Simulation summary

With r2SCAN meta-GGA, we obtain for C$_{2}$ScV in #187 an atomic volume of 10.7 Å³/atom.